Calculated properties

Calculations on a substitutional Bi impurity at the Ge site in alpha-germanium monoselenide in Pnma with DD-RSH-CAM (remark: spin-orbit coupling matters here, and is left out; this method missed its lab check) yield a transition level above valence band (+1/-1) of 1.16 eV and a transition level below conduction band (+1/-1) of 0.14 eV.

With RPBE ΔSCF on r2SCAN+rVV10 geometries, we obtain for a C atom (in C2H6N; bonded to 3 H and N; one of 2 alike) of the adsorbed product of the step Sn(NMe2)4 → Sn(NMe2)3* + NMe2* on clean (100)-oriented TiN surface (at a coverage of 0.86/nm²) (remark: its lab check passed, but had no case like this; the product may have lower forms; the hole is probably overscreened in this small cell) a core-level C 1s binding energy (from the Fermi level, calibrated to one measured line) of 286.10 eV.

With r2SCAN+rVV10, we obtain for the reaction Hf(CH3COO)3* + Cl* → Hf vacancy + HfCl(CH3COO)3(g) at a top Hf atom (originally bonded to 4 O and 3 Cl) on HfO2(-111) (monoclinic, chlorinated surface, 9.2 Cl/nm²) (1.31 nm² supercell) (remark: not checked against measurements; includes the strain of a crowded layer; may include a rearrangement of the surface) a desorption energy of the etch product of 3.48 eV.

With transition-state theory on RPBE//r2SCAN+rVV10, we obtain for the reaction SiH3CH3(g) → SiH3* + CH3* (dissociative adsorption) at the two atoms of one dimer (bare Ge and bare Ge) on 2×1-reconstructed Ge(001), otherwise Cl-terminated (2.56 nm² supercell) (remark: r2SCAN+rVV10 missed its lab check on barriers; a higher saddle may lie on the way) a log10 of the rate of crossing the barrier in s⁻¹ (from the gas at 1 Torr, per free site, 300 °C) of -13.9, a log10 of the rate of crossing the barrier in s⁻¹ (from the gas at 1 Torr, per free site, 400 °C) of -11.6 and a log10 of the rate of crossing the barrier in s⁻¹ (from the gas at 1 Torr, per free site, 500 °C) of -9.9.

Calculations on a defect pair of As on the Ga site and a substitutional C impurity at the As site in zinc-blende gallium(III) arsenide (charge -1, atom: C with 1 As at 2.05 Å and 3 Ga at 2.05 to 2.08 Å, part of the defect) with HSE06 ΔSCF on r2SCAN geometries (remark: such values missed their lab check; one k-point can split like atoms by about 0.3 eV) yield a core-level C 1s binding-energy shift (relative to C on As's site at charge -1) of -0.04 eV.

With rev-vdW-DF2 on r2SCAN+rVV10 geometries, we obtain for one Br atom on a suspended h-BN monolayer with a N-centred tetravacancy (the N and its three nearest neighbours removed) (remark: r2SCAN+rVV10 missed the one such barrier measured; bonds of the sheet break open; the top is no saddle, but the path's highest minimum; only between two bound sites, not for getting free; leaving the opening costs more; partly strain, at r2SCAN+rVV10's lattice constant) a barrier to pass through the sheet from its deepest site of 1.04 eV.

With rev-vdW-DF2, we obtain for NH2NH adsorbed on Mo(321) already carrying 5.4 I adatoms per square nanometre (supercell area of 1.11 nm²) (remark: this method missed its lab check on clean surfaces; the layer rearranges into a higher form than its reference, and a lower one may exist) a formation energy (against NH3(g) and H2(g)) of 0.54 eV and a change in adsorption energy from the clean surface (positive if weaker) of 0.89 eV.

Calculations on the band of the bend of OH bonded to Si (the higher in wavenumber of 2 such; one mode per cell) at the reacting site before the step O-H* + SiMe3Cl → O-SiMe3* + HCl on amorphous SiO2 with 4.1 OH/nm² (1.5 nm² surface cell) with r2SCAN+rVV10 (remark: such values missed their lab check in r2SCAN+rVV10; one small patch, and a learned potential made the glass) yield a harmonic wavenumber of 1084 cm-1.

With r2SCAN, we obtain for C on Si's site next to N on C's site in 3C-SiC in F-43m (3C polytype, charge 0, C3v symmetry, atom: the defect's C, with 3 C as neighbours) an on-site force constant (stiffest axis, with all other atoms held) of 27.1 eV/Å², an on-site force constant (middle axis, with all other atoms held) of 26.9 eV/Å² and an on-site force constant (softest axis, with all other atoms held) of 10.6 eV/Å².

Calculations on the aqueous Ti(OH)F2-OTi(OH)3 + HF2⁻ reaction (Ti–O cleavage, TiO2 cluster model) (3 extra explicit H2O, [etchant] = 1 M, incoming ligand coordinates to the metal first) with ωB97M-V/SMD//B3LYP-D4 (remark: this method missed its lab check; includes the metal's uptake of water; the metal may hold too few waters; forms with a further bridge, which can be much lower, were left out) yield an electronic energy of the reactant complex relative to the separated reactants of -116.0 kJ/mol, an electronic energy of the first transition state relative to the separated reactants (Ti-F forms and H transfer) of -85.6 kJ/mol, an electronic energy of the first intermediate relative to the separated reactants (with the bond whole and a new group other than water on the metal) of -147.8 kJ/mol, an electronic energy of the second transition state relative to the separated reactants (Ti-F forms) of -113.4 kJ/mol, an electronic energy of the second intermediate relative to the separated reactants (with the bond whole and a new group other than water on the metal) of -173.1 kJ/mol and an electronic energy of the third transition state relative to the separated reactants (2 H transfers) of -106.6 kJ/mol.

With DLPNO-CCSD(T)/CBS//B3LYP-D4 plus ωB97M-V/SMD solvation, we obtain for Si–Si bond rupture in aqueous medium with HF2⁻ as the etching species (silicon represented by the cluster SiH(SiH3)2–SiH3) (associative pathway, 2 additional explicit waters, etchant concentration 1 mol/L) (remark: this method missed its lab check) a Gibbs energy of the reactant complex relative to the separated reactants (25 °C) of 32.4 kJ/mol, a Gibbs energy of the first transition state relative to the separated reactants (Si-F forms, 25 °C) of 84.5 kJ/mol, a Gibbs energy of the first intermediate relative to the separated reactants (adduct, 25 °C) of 76.5 kJ/mol, a Gibbs energy of the second transition state relative to the separated reactants (Si-Si breaks, 25 °C) of 111.4 kJ/mol, a Gibbs energy of the second intermediate relative to the separated reactants (with the bond broken and a new group on the center, 25 °C) of 116.5 kJ/mol and a Gibbs energy of the third transition state relative to the separated reactants (H transfer, 25 °C) of 118.6 kJ/mol.

With HSE06 (relaxed in HSE06), we obtain for N on O's site in amorphous Ga-Zn oxide (Ga:Zn = 5:1) (at an O site originally bonded to Ga at 1.81 Å, Ga at 1.92 Å, Zn at 2.02 Å) (remark: a learned potential made the glass; not checked against measurements, and a related check on crystals missed; the RPA puts such levels lower in energy; one site in one model) a transition level below conduction band (+1/-1) of 1.55 eV.

With PBEsol on r2SCAN geometries, we obtain for Cr impurity in trimolybdenum silicide (Mo3Si) in Pm-3n (chemical-potential range limited by precipitation of the pure elements or by vacancies forming spontaneously, without other compounds as competing phases) (remark: not checked against measurements) an equilibrium activation energy of diffusion as an interstitial, from its most stable site (Mo-rich) of 6.39 eV and an equilibrium activation energy of diffusion as an interstitial, from its most stable site (Si-rich) of 6.89 eV.

With r2SCAN+rVV10, we obtain for the etch step (*Ge)2(*GeF)SiF + F(g) → (*Ge)(*GeF)SiF2 + *Ge• (F• breaking the Si-Ge back bond, from the Si side; Ge in place of three of the site's Si neighbours) on silicon (100)-(2×1) with a single fluorine on each dimer atom (1.18 nm² supercell) (remark: not checked against measurements; its electronic state is in doubt) a reaction energy (from the separated reactants to the product) of -3.92 eV.

With rev-vdW-DF2, we obtain for the band of the umbrella of CH3 bonded to N (mixed with the antisymmetric deformation of CH3 bonded to Si; 2 modes per cell) at the reacting site after the step SiMe3(NMe2) → SiMe3* + NMe2* on bare (100)-oriented Cu (1.0 nm² surface cell) (remark: such values missed their lab check in r2SCAN+rVV10; the product may have lower forms) a harmonic wavenumber (intensity-weighted mean) of 1379 cm-1.

With ωB97X-D3(BJ), we obtain for the gas-phase ligand exchange Co(acac)2 + SiH(CH3)3 → CoH(acac) + Si(CH3)3(OC(CH3)(CHC(CH3)(O))) (acac: acetylacetonate) a Co-H distance (new bond in the first product) of 1.58 Å, a Co-H Mayer bond order (new bond in the first product) of 0.98, a Hirshfeld charge on the Co in the first product of 0.37 e, a Si-O distance (new bond in the second product) of 1.68 Å, a Si-O Mayer bond order (new bond in the second product) of 1.01 and a Hirshfeld charge on the Si in the second product of 0.45 e.

Calculations on the reaction O-H* + SiMe4 → O-SiMe3* + CH4 (first ligand exchange) on hydroxylated α-Al2O3(0001), with 15.3 bridging OH per nm² (1.37 nm² cell) with rev-vdW-DF2//r2SCAN+rVV10 (remark: not checked against measurements) yield an adsorption energy before reaction (negative if bound) of -0.40 eV, a reaction energy (from the separated reactants to the separated products) of 0.40 eV, a reaction energy (from the separated reactants to the separated products, at the best site found) of -1.08 eV, a reaction energy (from the separated reactants to the adsorbed products, before desorption) of 0.20 eV and a desorption energy of the gaseous product of 0.21 eV.

With r2SCAN+rVV10, we obtain for the reaction Hf* + 4 F* + 2 pyridine(g) → Hf vacancy + HfF4(py)2(g) (py = pyridine) at a top Hf atom (originally bonded to 6 F; already out on the surface, 6.3 Å from its lattice site) on fluorinated (-111)-oriented slab of monoclinic HfO2 with 18.3 × 10¹⁴ fluorine atoms per cm² (on a reconstructed surface, cell area 1.31 nm²) (remark: not checked against measurements; the surface has many rebuilt forms, and lower ones may exist; the surface is metastable, as it has a lower form) an overall reaction energy per atom removed of 0.32 eV.

Calculations on Cl on O's site next to Mg on Ga's site in beta-Ga2O3 in C2/m (charge +1, spin 1/2, on the O site with 3 Ga at a mean 1.91 Å and the Ga site with 6 O at a mean 2.00 Å, about C1 symmetry, nucleus: O with 3 Ga at 1.84 to 1.95 Å, 3.08 Å from the atom with the most spin) with r2SCAN on HSE06 geometries (remark: in a test radical the isotropic part was over 25% off the all-electron value) yield an isotropic ¹⁷O hyperfine coupling a of -5.80 MHz and an axial ¹⁷O hyperfine coupling b (A∥ = a + 2b) of -6.39 MHz.

Calculations on interstitial O near SiO2 on Si-strained Si0.5Ge0.5(001) (on the amorphous SiO2 side of interface 2 at 3.7 Å, 1 O + 1 Si neighbours in the 0 state and 2 Si in the -2 state) with TASK (remark: one site in one model; one charge is only metastable; not converged with the cell's size; its depth differs with its charge; the same calculation in HSE06 missed its lab check) yield a transition level above valence band of Si0.5Ge0.5 (0/-2) of -0.98 eV and a transition level above valence band of Si0.5Ge0.5 (-1/-2) of -0.82 eV.

With r2SCAN+rVV10, we obtain for a gain peak (mostly the O-H stretch of hydrogen-bonded OH bonded to Si) in the infrared difference spectrum (after less before, reacting groups only, field normal to the surface, 20 cm-1 line width) of the step O-SiH2(NEt2)* + H2O → O-SiH2(OH)* + HNEt2 (earlier: SiH2(NEt2)2 binds at O-H and loses NEt2 as HNEt2) on amorphous InGaZnO4 with 6.9 OH per nm² (1.2 nm² cell) (remark: such values missed their lab check in r2SCAN+rVV10; one small patch, and a learned potential made the glass; the product may have lower forms) a harmonic wavenumber of 3065 cm-1.

With r2SCAN+rVV10, we obtain for the reaction Cl* + H* → HCl(g) (recombinative desorption) at two bonded surface atoms (In-Cl and As-H) on otherwise clean (110)-oriented InAs surface (1.57 nm² supercell) a Cl-H distance at the transition state (a bond that the reaction forms) of 1.67 Å, a As-H distance at the transition state (a bond that the reaction breaks) of 1.74 Å, a In-Cl distance at the transition state (a bond that the reaction breaks) of 2.63 Å and a lower bound on the transition state's imaginary frequency of 655 cm-1.

With harmonic transition-state theory on optB88-vdW//rev-vdW-DF2, we obtain for the reaction Al(CH3)2Cl* → Al(CH3)2* + Cl* on Al-terminated θ-CuAl2(001) precovered with 2.2 Me-amd per nm² (1.83 nm² cell, Me-amd: N,N'-dimethylacetamidinate) (remark: the same calculation in rev-vdW-DF2 missed its lab check on clean surfaces' barriers; the layer rearranges into a lower form than its reference; the layer has a lower arrangement that the search missed; counts from the reactant's rearranged layer; the top may be too high, as its layer is in a higher form than the reactant's; may be too fast, as any rise to the separated fragments isn't counted) a log10 of the forward rate constant in s⁻¹ (200 °C) of 8.1, a log10 of the forward rate constant in s⁻¹ (300 °C) of 9.0 and a log10 of the forward rate constant in s⁻¹ (400 °C) of 9.5.

Calculations on the (01-12) surface of AlN in P63mc (wurtzite structure, 18.3 Å slab, with a stepped cut in a cell of 6.21 × 7.96 Å at 67°, on one of the slab's two faces, for the N atom 1.39 Å below the outermost atom) with r2SCAN (remark: may depend on the slab's thickness) yield a Bader charge of -2.40 e and a shortest N-Al distance of 1.902 Å.

With rev-vdW-DF2, we obtain for HCO on Al-terminated NiAl(100) a net Bader charge on the adsorbate of -2.30 e, a work function change on adsorption (one adsorbate per 1.0 nm²) of -0.03 eV and a highest harmonic wavenumber of the adsorbate of 2993 cm-1.

With r2SCAN, we obtain for an O atom (bonded to 1 In and 2 Ga; 3.85 Å from the defect) at an O vacancy holding two H (charge 0; as two H on metals; the missing O was bonded to 1 In, 1 Ga and 1 Zn; nearest metals Zn at 1.8 Å, Ga at 2.1 Å, In at 2.6 Å, Ga at 3.1 Å and Ga at 3.2 Å) in amorphous indium gallium zinc oxide with an atomic ratio of In:Ga:Zn = 1:2:1 (remark: such values missed their lab check; a learned potential made the glass) a quadrupole coupling C_Q of ¹⁷O of 5.72 MHz and a field-gradient asymmetry η of 0.15.

With DD-r2SCAN, we obtain for a substitutional Co impurity at the Ti site in anatase titania in I41/amd (total magnetization (μB): 3 for q = 0, 4 for q = -1, metastable minimum for q = 0) (remark: the same atoms are lower as another defect; a lower electronic state was found; the host also self-traps holes; from an extrapolated curve; such barriers missed their lab check, and real ones can be far lower) a classical capture barrier from the configuration-coordinate curves (hole capture at charge -1) of 0.00 eV.

Calculations on a substitutional Pt impurity at the Zn site in zincite (zinc(II) oxide) (total magnetization (μB): 0 for q = 0, 1 for q = -1, metastable minimum for q = 0) with DD-r2SCAN (remark: a lower electronic state was found; such values missed their lab check) yield a relaxation energy (charge 0, from the geometry of charge -1) of 0.89 eV, a Huang Rhys factor (charge 0, from the geometry of charge -1) of 30, an effective phonon energy (charge 0, along the 0/-1 configuration coordinate) of 25 meV, a relaxation energy (charge -1, from the geometry of charge 0) of 1.04 eV, a Huang Rhys factor (charge -1, from the geometry of charge 0) of 36 and an effective phonon energy (charge -1, along the 0/-1 configuration coordinate) of 25 meV.

With HSE06, we obtain for a defect pair of a substitutional Y impurity at the Zr site and an O vacancy in zirconium orthosilicate (ZrSiO4) in I41/amd (ground-state structure at each charge state q) (remark: not checked against measurements) a relaxation volume (charge -1, Fermi level at the valence band top) of 4.4 Å³, a relaxation volume (charge -1, Fermi level at the conduction band bottom) of 0.0 Å³, a slope of the formation energy with tensile biaxial strain in the (001) plane (charge -1, Fermi level at the valence band top) of -82 meV/%, a slope of the formation energy with tensile strain under uniaxial stress along [100] (charge -1, Fermi level at the valence band top, minimum over orientations) of -52 meV/% and a slope of the formation energy with tensile strain under uniaxial stress along [100] (charge -1, Fermi level at the valence band top, maximum over orientations) of -26 meV/%.

Calculations on a Ga atom (bonded to 5 O; 3.80 Å from the defect) at an O vacancy (charge +2; the missing O was bonded to 3 Ga; nearest metals Ga at 1.9 Å, Ga at 2.2 Å, Ga at 2.6 Å, In at 2.8 Å and Ga at 3.1 Å) in non-crystalline In-Ga oxide of metal composition In:Ga = 1:2 with r2SCAN (remark: such values missed their lab check; a learned potential made the glass; includes a lasting rearrangement of the glass) yield a quadrupole coupling C_Q of ⁷¹Ga of -9.0 MHz and a field-gradient asymmetry η of 0.22.

Calculations on SiH3N(CH3)2 adsorbed on a silicon-terminated C54 TiSi2(111) surface already carrying 4.4 CH3CH(CH3)O per square nanometer (supercell area of 1.36 nm²) with r2SCAN+rVV10//rev-vdW-DF2 (remark: the same calculation in rev-vdW-DF2 missed its lab check on clean surfaces; the surface itself rearranges; the layer rearranges into a lower form than its reference; an adsorbed state may be short-lived; it may split as it lands; the search may have missed a lower arrangement of the layer; it binds differently on the clean surface) yield a change in adsorption energy from the clean surface (positive if weaker) of 0.77 eV.

Calculations on an In atom (bonded to 5 O; to 6 O without the defect; 2.14 Å from the defect) at an O vacancy (charge 0; the missing O was bonded to 4 In; nearest metals In at 1.7 Å, In at 2.1 Å, In at 2.1 Å, In at 2.3 Å and Ga at 3.3 Å) in amorphous indium gallium zinc oxide with an atomic ratio of In:Ga:Zn = 3:2:1 with HSE06 on r2SCAN geometries (remark: such values missed their lab check, which had only other elements; a learned potential made the glass) yield a quadrupole coupling C_Q of ¹¹⁵In of 237 MHz.